Computed values

Calculations on La2SbTe (space group P4/mmm) with r2SCAN+rVV10 yield an EFG tensor eigenvalue V$_{zz}$ for Sb of 1.14 ×10²¹ V/m², an asymmetry parameter of the electric field gradient at Sb of 0.00, a magnitude of C$_{Q}$(Sb) of 15.0 MHz, a frequency of the uppermost Sb NQR line of 4.50 MHz, an EFG tensor eigenvalue V$_{zz}$ for Te of -1.67 ×10²¹ V/m² and an asymmetry parameter of the electric field gradient at Te of 0.00.
Calculations on LaCu$_{2}$ZnAl (space group I$\bar{4}$m2) with r²SCAN yield an EFG tensor eigenvalue V$_{zz}$ for Al of -1.39 ×10²¹ V/m², an asymmetry parameter of the electric field gradient at Al of 0.00, a magnitude of C$_{Q}$(Al) of 4.93 MHz and a frequency of the uppermost Al NQR line of 1.48 MHz.